Within DD-r²SCAN, the point defect Bi_La in hexagonal La₂O₃ (spin state with total moment 1 μB for defect charge -1 and 0 μB for defect charge -2) (remark: one charge is never the lowest (negative U); the same atoms are lower as another defect) is found to have a configuration-coordinate difference ΔQ between the q = -1 and q = -2 equilibrium geometries of 4.55 amu^½ Å and a peak atomic displacement for the -1/-2 charge-state pair of 0.32 Å.

The mean spectrum of 8 random O atoms in amorphous Ga-Zn oxide (Ga:Zn = 5:1) (defect-free, quenched sample 5, 1 eV broadening, energy scale calibrated to ZnO's measured peak) was studied in LAK with a full core hole on r²SCAN geometries (remark: such values missed their lab check; a learned potential made the glass), where its X-ray absorption onset E_onset at the O K edge (0.25 Mb criterion) equals 532.71 eV, its O K-edge absorption centroid position in the 528–548 eV window equals 538.81 eV and its photon energy hν of the single maximum in the O K-edge photoabsorption cross-section equals 534.7 eV.

Within PW6B95-D3(BJ)//ωB97X-D3(BJ), the reaction Co(CH₂CHCH₂)(CO)₃(g) + Si₂Cl₆(g) → Co(SiCl₃)(CO)₃(g) + SiCl₃CH₂CHCH₂(g) (remark: not checked against measurements; an atom bridges the metal and another atom in the product) is found to have an enthalpy of reaction at 298 K of -4.5 kJ/mol.

Within r²SCAN on r²SCAN+rVV10 geometries, a surface O atom (bonded to Ta, and to Si of the adsorbate; accepting an H bond from O; 1.2 Å below the adsorbate-free surface's top heavy atom) beside reacted SiCl4 (split into Cl3Si (on O) and Cl (with no bond to the surface)) on amorphous Ta2O5 with 4.7 OH per nm² (coverage 0.79 per nm²) (remark: one small patch, and a learned potential made the glass; the surface is metastable, as it has a lower form; other products may be lower) is found to have a ground-state QTAIM charge of O of -1.45 e and a q_Bader(O) with the core hole (hole charge included) of -0.85 e.

an additional Ta atom in organosilicate glass (SiCOH) with a 25% fraction of CH₂ bridging groups (charge 0 e, most stable site in each amorphous cell, cell-averaged) was studied in HSE06 on r²SCAN geometries (remark: not checked against measurements; the glass is a bond-switching model), where its E_sol vs. isolated Ta atom equals -3.65 eV.

Within r²SCAN on HSE06 geometries, Ge on Si's site next to S on O's site in α-quartz SiO2 (space group P3221) (charge +1, spin 1/2, about C1 symmetry, nucleus: Ge with 3 O at 1.70 to 1.72 Å and 1 S at 2.25 Å, part of the defect, 2.25 Å from the atom with the most spin) (remark: the isotropic part lacks core polarization) is found to have an isotropic component of the germanium-73 hyperfine tensor of 9.93 MHz and an anisotropic ⁷³Ge hyperfine coupling constant b (A∥ = a + 2b) of 0.56 MHz.

Within DFT-r2SCAN, Sb diffusing by the vacancy mechanism in Ni₂Al₃ (space group P3̄m1) (replacing aluminum, with an aluminum-site vacancy as its partner) is found to have a net Bader charge of the Sb atom in the transition state of -0.34 e, a transition-state antimony magnetic moment of 0 μ_B, a saddle-point relaxation volume of 3.8 Å^3, a minimum Sb-Ni distance at the transition state of 2.45 Å and a minimum Sb-Al distance at the transition state of 2.82 Å.

the reaction HfCp(NH)Cl* → HfCp(NH)* + Cl* on Hf/N-terminated HfN(100) was studied in r²SCAN+rVV10//rev-vdW-DF2 (remark: the same calculation in rev-vdW-DF2 missed its lab check), where its activation energy from the adsorbed reactant equals 0.67 eV.

The reaction AlCl3 → AlCl2* + Cl* (dissociative adsorption) on bare Si(100)-p(2×2) with buckled dimers (in-plane supercell area of 1.18 nm²) was studied in transition-state theory on rev-vdW-DF2//r²SCAN+rVV10 (remark: r2SCAN+rVV10 missed its lab check on barriers; a lower path may exist; the saddle may be that of another motion), where its common logarithm of the rate coefficient in s⁻¹ for reaction from the adsorbed state at T = 100 °C equals 7.1, its common logarithm of the rate coefficient in s⁻¹ for reaction from the adsorbed state at T = 200 °C equals 8.3, its common logarithm of the rate coefficient in s⁻¹ for reaction from the adsorbed state at T = 300 °C equals 9.1 and its common logarithm of the rate coefficient in s⁻¹ for reaction from the adsorbed state at T = 400 °C equals 9.6.

the (213̄1) twin boundary in hcp Ru with Ge solute (A = 0.93 nm² per solute) was studied in DFT-r2SCAN (remark: this method missed its lab check), where its solute segregation energy to the lowest-energy site from a substitutional site in bulk Ru (negative if bound) equals -1.05 eV.

Within HSE06 on r²SCAN geometries, an O atom (bonded to 3 Ga; 3.65 Å from the defect) at an O vacancy holding one H (charge -1; as H on metal; the missing O was bonded to 3 Ga; nearest metals Ga at 1.8 Å, Ga at 1.8 Å, Ga at 2.0 Å, Ga at 3.3 Å and Ga at 3.6 Å) in amorphous In-Ga oxide (In:Ga = 1:5) (remark: such values missed their lab check; a learned potential made the glass; metals trap two of the electrons, and in HSE06 such forms are almost never as stable as charge +1) is found to have a ¹⁷O quadrupolar coupling constant C_Q of 6.94 MHz.

Within RPBE on r²SCAN geometries, Cu solute in Pd₂Si (space group P6̄2m) (element-rich limits at μ_i = μ_i(pure element) or where a vacancy formation energy reaches zero, other compounds neglected) (remark: not checked against measurements; this route is in doubt) is found to have an activation energy for interstitial diffusion at equilibrium under Pd-rich conditions, referenced to the most stable site of 2.47 eV and an activation energy for interstitial diffusion at equilibrium under Si-rich conditions, referenced to the most stable site of 2.08 eV.

Within DFT-PBEsol, Ti at the Σ5 (310)[001] symmetric tilt grain boundary in bcc W (boundary loaded with 1.26 solute atoms per nm²) (remark: the same calculation in r2SCAN missed its lab check; the solute's site lies off the boundary plane) is found to have an impurity segregation energy at its preferred segregation site, relative to its preferred site in bulk tungsten (negative if bound) of 0.13 eV.

The band of the antisymmetric deformation of CH3 bonded to Ga and Mo (the higher in wavenumber of 2 such; one mode per cell) at the reacting site after the step GaMe3 → GaMe2* + Me* on clean Mo(110) (in-plane cell area of 1.1 nm²) was studied in rev-vdW-DF2 (remark: not checked against measurements; the product may have lower forms), where its infrared intensity per cell for polarization perpendicular to the surface equals 0.8 km/mol.

the insertion MoOCl₃(g) + SiF₂(g) → MoO(SiClF₂)Cl₂(g) was studied in transition-state theory with Eckart tunneling on ωB97M-V//ωB97X-D3(BJ) (remark: this method missed its lab check on rates; in ωB97M-V at 300 °C it's limited by collisions, so only an upper bound; overstated, as the saddle lies below the reactants; may be far slower at low pressure), where its log10 of the per-collision reaction probability at 100 °C in the high-pressure limit equals 0.0, its log10 of the per-collision reaction probability at 200 °C in the high-pressure limit equals 0.0, its log10 of the per-collision reaction probability at 300 °C in the high-pressure limit equals 0.0 and its log10 of the per-collision reaction probability at 400 °C in the high-pressure limit equals 0.0.

Within harmonic transition-state theory on rev-vdW-DF2, the reaction SiH4* + F* → SiH3* + HF* on Si-terminated PtSi(011) (axes b < a < c) precovered with 5.1 F per nm² (in-plane cell area 1.58 nm²) (remark: this method missed its lab check on clean surfaces' barriers; the barrier may be too high, as the path starts above the reactants' lowest state) is found to have a log10 of the reverse rate coefficient in s⁻¹ per surface site at 300 °C, for unit coverages of the reacting species of -0.2.

Cl on C's site next to P on C's site in 4H-SiC (space group P63mc) (in its lowest form at each charge) was studied in DD-r²SCAN (remark: not checked against measurements), where its Ω_rel at q = 0 equals 26.0 Å^3, its slope of the defect formation energy versus biaxial strain in the (001) plane (tensile positive) for charge state 0 equals -697 meV/%, its strain derivative of the defect formation energy for uniaxial stress along [100] (tensile strain positive), charge state 0, minimum over defect orientations equals -300 meV/% and its highest slope of formation energy vs. tensile strain among defect orientations, uniaxial stress along [100], charge 0 equals -233 meV/%.

Within RPBE//r²SCAN+rVV10, the reaction Ti(NMe2)4 → Ti(NMe2)3* + NMe2* (dissociative adsorption) on clean Ta(110) (A = 1.23 nm² per surface cell) (remark: not checked against measurements; its electronic state is in doubt) is found to have an adsorption energy before reaction (negative if bound) of 0.04 eV and an E_rxn (product vs. separated reactants) of 0.39 eV.

Within ωB97M-V/C-PCM//B3LYP-D4, the cleavage by aqueous H₂F₃⁻ of the Si–O bond in the PSG cluster model Si(OH)₃-OPO(OH)₂ (1 M etchant, 3 more waters treated explicitly, associative channel) (remark: this method missed its lab check; the change with temperature is unreliable) is found to have a log10 of the per-bond transition state theory rate in s⁻¹ at 80 °C in 1 M etchant of 6.6.

Within r²SCAN+rVV10, wurtzite GaN alloyed with Zn and Zr at 8.33% and 8.33% of the cation sites, respectively ((0001) growth plane, +2% biaxial strain, one quasi-random Ga₄₀Zn₄Zr₄N₄₈ simulation cell, free of domain walls) (remark: this method missed its lab check) is found to have a piezoelectric charge constant d33,f of a clamped film, perpendicular to the film plane of 5.01 pm/V.

Within HSE06 on r²SCAN geometries, an O atom (bonded to 4 In; 3.47 Å from the defect) at interstitial H (charge +1; as a hydroxyl; nearest metals In at 2.4 Å, In at 2.6 Å, In at 2.7 Å, In at 2.8 Å and In at 3.1 Å) in amorphous In-Ga-Zn oxide (In:Ga:Zn = 10:1:1) (remark: such values missed their lab check; a learned potential made the glass; the sign means little, as η is near 1) is found to have a ¹⁷O quadrupolar coupling constant C_Q of 1.45 MHz.

polar orthorhombic (Pca21) Hf₀.₅Zr₀.₅O₂ with Y on 12.5% of the cation sites and compensating vacancies on 3.12% of the O sites (film constrained in plane to the (001) net of the polar phase, biaxially strained by -2%, own lowest-energy orientation, alloy modeled by one Hf₁₄Zr₁₄Y₄O₆₂ SQS) was studied in DFT-r2SCAN (remark: not checked against measurements), where its energy referenced to the polar Pca21 film equals -23.9 meV per formula unit.

Within DFT-PBEsol, Ni₇₂Al₁₈C₁₀ (amorphous) (melt-quench amorphous model, starting magnetic order ferromagnetic) (remark: some light atoms bonded to each other; a learned potential made the glass) is found to have an average absolute atomic magnetic moment of 0.00 μ_B and a largest atomic moment (magnitude) of 0.00 μ_B.

An O atom (neighbours In at 2.14 Å (which has 5 O), In at 2.15 Å (4 O), In at 2.16 Å (4 O); 1.53 Å from the defect) at an O vacancy (charge +2; the missing O was bonded to 4 In; nearest metals In at 1.7 Å, In at 2.5 Å, In at 2.7 Å, In at 2.7 Å and Zn at 3.5 Å) in amorphous In-Zn oxide (In:Zn = 1:1) was studied in HSE06 on r²SCAN geometries (remark: such values missed their lab check; a learned potential made the glass; the structure isn't a minimum in HSE06), where its ¹⁷O quadrupolar coupling constant C_Q equals 5.35 MHz and its EFG asymmetry parameter η equals 0.33.

the reaction Co(tmeda)Cl2* → Co(tmeda)Cl* + Cl* on Co/Si-terminated CoSi(100) precovered with 14.1 Si per nm² (1.56 nm² cell, tmeda: tetramethylethylenediamine) was studied in optB88-vdW//rev-vdW-DF2 (remark: the same calculation in rev-vdW-DF2 missed its lab check on clean surfaces' barriers; the surface itself rearranges), where its TS energy vs. gas-phase reactant equals -2.23 eV.

Within PBEsol ΔSCF on r²SCAN+rVV10 geometries, a Si atom (in C6H18N3Si; bonded to 3 N, and to Pt of the surface) of reacted SiH(NMe2)3 (split into C6H18N3Si (on Pt) and H (on Pt)) on clean Pt(111) (θ = 0.94 nm⁻²) (remark: not checked against measurements; other products may be lower) is found to have a core-level Si 2p3/2 binding-energy shift (relative to Si bonded to H and 3 N in gaseous SiH(NMe2)3, after adding the adsorbate-free surface's work function) of 0.74 eV.

AlEt3 adsorbed on aminated monoclinic HfO2(001), with 3.8 bridging NH2 and 3.8 bridging OH per nm² (molecularly adsorbed at 0.95 per nm²) was studied in rev-vdW-DF2//r²SCAN+rVV10 (remark: not checked against measurements; counts from the monomer, though the vapour can be largely dimers; the surface is metastable, as it has a lower form), where its adsorption energy E_ads (negative = exothermic) equals -1.44 eV.

a ZrSSe (S-Zr-Se from the bottom) on SnS₂ bilayer with the top layer displaced halfway from the AbC AcB toward the AbC BaC stacking (registry given bottom first, anions in caps, strained to a shared lattice constant a) was studied in rev-vdW-DF2 (remark: not checked against measurements; sensitive to the choice of valence shells), where its relative energy ΔE (reference: AbC AcB stacking) equals 6.74 meV per unit cell and its interlayer gap Δz between the interfacial atomic planes equals 3.068 Å.

Within PBEsol ΔSCF on HSE06 geometries, a Si atom (bonded to 3 O at 1.59 to 1.91 Å and 1 C at 1.87 Å; 2.7 Å from the defect's centre; 0.7 Å into the amorphous SiO2 from the interface) at an O vacancy (charge +2; 0.3 Å into the amorphous SiO2 from the interface) in a stack of SiO2 on 4H-SiC(1-100) (remark: atoms' shifts narrowly missed their lab check; one small model of the interface; the frozen core made Si's shifts 12% too large in test molecules) is found to have a Si 2p binding energy shift with respect to the same atom without the defect of 1.69 eV, an initial-state component of the Si 2p CLS vs. the same atom in the defect-free cell of 1.96 eV and a contribution of final-state screening to the silicon 2p XPS shift compared with the same atom without the defect of -0.27 eV.

Within collision-limit rate theory on r²SCAN-D4//ωB97X-D3(BJ), the gas-phase proton-transfer reaction Sc(NH₂)Br₂ + NH₃ → Sc(NH₂)₂Br + HBr (remark: the same calculation in ωB97M-V missed its lab check on rates; no saddle was found, and the real rate may be far lower; the pair may be trapped as a complex) is found to have a log10 of the upper-bound bimolecular rate constant in cm³/(molecule·s) at 100 °C (high-pressure limit) of -24.8, a log10 of the upper-bound bimolecular rate constant in cm³/(molecule·s) at 200 °C (high-pressure limit) of -21.4, a log10 of the upper-bound bimolecular rate constant in cm³/(molecule·s) at 300 °C (high-pressure limit) of -19.2 and a log10 of the upper-bound bimolecular rate constant in cm³/(molecule·s) at 400 °C (high-pressure limit) of -17.6.

Within LC-ωPBE-D3(BJ)/SMD//B3LYP-D4, neutral-water cleavage of the Si-Si bond in SiH₃-SiH₃, a cluster model for silicon, in the aqueous phase (2 additional explicit water molecules, pure water, direct pathway without an adduct, not the lowest path found) (remark: this method missed its lab check) is found to have an overall free-energy barrier ΔG‡ (25 °C, largest climb from the reactants or any earlier minimum) of 173.0 kJ/mol.

TiAl₃ (space group I4/mmm) (D0₂₂, [100] uniaxial-stress tension (transverse and shear stresses zero)) was studied in DFT-r2SCAN, where its strain energy at 1% tensile strain equals 0.8 meV atom⁻¹, its strain energy at 2.5% tensile strain equals 5.1 meV atom⁻¹, its strain energy at 5% tensile strain equals 19.9 meV atom⁻¹, its strain energy at 7.5% tensile strain equals 43.9 meV atom⁻¹, its strain energy at 10% tensile strain equals 76.3 meV atom⁻¹ and its strain energy at 12.5% tensile strain equals 115.4 meV atom⁻¹.